Simulation summary

Crystal & Space group & Theory & Result \\
\hline
K6O(103) slab & I4/mmm & r2SCAN & surface formation energy 0.13 J/m^2 \\
PdZrSb & Pnma & r2SCAN & ρ 8.97 g/cm³; cohesive energy 4.92 eV/atom; total DOS at the Fermi energy 0.41 per eV per atom \\